1. Nb₄Li₂O₁₁ in C2/m, no. 12, hole carriers: HSE06+SOC (remark: The holes are so heavy that they may hop rather than move in bands, which the calculation assumes) Seebeck coefficient at 600 K (doping 1e+18 per cm³) 770 μV/K, Seebeck coefficient at 600 K (doping 1e+19 per cm³) 572 μV/K, Seebeck coefficient at 600 K (doping 1e+20 per cm³) 373 μV/K, Seebeck coefficient at 600 K (doping 1e+21 per cm³) 168 μV/K
2. AgRh(SO4)2 in C2/m, holes: HSE06+SOC highest power factor over relaxation time (300 K) 14 ×10¹⁰ W/(m K² s), highest power factor over relaxation time (600 K) 23 ×10¹⁰ W/(m K² s), highest power factor over relaxation time (900 K) 27 ×10¹⁰ W/(m K² s)
3. Ti3ZnN in Cmcm: r2SCAN meta-GGA highest phonon frequency 613 cm-1, mean phonon frequency 289 cm-1, Debye temperature of the mean phonon frequency 555 K, widest phonon gap 164 cm-1, zero point energy 53.8 meV/atom, isochoric specific heat at 298 K 0.467 J/(g K)
4. VCaF₅ in C2/c, no. 15: r2SCAN+U rms displacement at 298 K (Ca, a) 0.082 Å, rms displacement at 298 K (Ca, b) 0.088 Å, rms displacement at 298 K (Ca, c) 0.093 Å, rms displacement at 298 K (V, a) 0.076 Å, rms displacement at 298 K (V, b) 0.079 Å, rms displacement at 298 K (V, c) 0.075 Å
5. BaSe₃ in P-42₁m, no. 113, conduction-band electrons: HSE06+SOC Seebeck coefficient at 900 K (doping 1e+18 per cm³) -658 μV/K, Seebeck coefficient at 900 K (doping 1e+19 per cm³) -461 μV/K, Seebeck coefficient at 900 K (doping 1e+20 per cm³) -274 μV/K, Seebeck coefficient at 900 K (doping 1e+21 per cm³) -129 μV/K
6. C₄H₄ON₂S in P-1, no. 2: r2SCAN+rVV10 mean on site force constant (C) 805 N/m, mean on site force constant (H) 232 N/m, mean on site force constant (O) 441 N/m, mean on site force constant (N) 806 N/m, mean on site force constant (S) 210 N/m
7. PdRuTi₂Sb₂ in I-42d, no. 122: HSE06 hybrid DFT electronic permittivity 17.4, refractive index 4.17, birefringence 0.023, reflectance below the gap 0.376, electronic polarisability 23.4 Å³ per formula unit
8. LiNbO3-type SnMgO₃, conduction-band electrons: HSE06+SOC highest power factor over relaxation time (300 K) 2.3 ×10¹⁰ W/(m K² s), highest power factor over relaxation time (600 K) 6.5 ×10¹⁰ W/(m K² s), highest power factor over relaxation time (900 K) 12 ×10¹⁰ W/(m K² s)
9. Y3NbO7 in P-1: r2SCAN meta-GGA (remark: has imaginary modes) most imaginary phonon frequency -24 cm-1, highest phonon frequency 868 cm-1
10. Cs₂SiP₂ in Ibam, no. 72, conduction-band electrons: r2SCAN+SOC highest power factor over relaxation time (300 K) 23 ×10¹⁰ W/(m K² s), highest power factor over relaxation time (600 K) 47 ×10¹⁰ W/(m K² s), highest power factor over relaxation time (900 K) 63 ×10¹⁰ W/(m K² s)
11. SnIn₂MgAs₄ in I-42m, no. 121: HSE06+SOC undoped conductivity over relaxation time (a, 600 K) 0.00085 ×10¹⁸ per Ω m s, undoped conductivity over relaxation time (a, 900 K) 0.025 ×10¹⁸ per Ω m s, undoped conductivity over relaxation time (c, 600 K) 0.00081 ×10¹⁸ per Ω m s, undoped conductivity over relaxation time (c, 900 K) 0.024 ×10¹⁸ per Ω m s
12. Ga₂Gd₄O₉ in P2₁/c, no. 14: r2SCAN and HSE06 static dielectric constant 15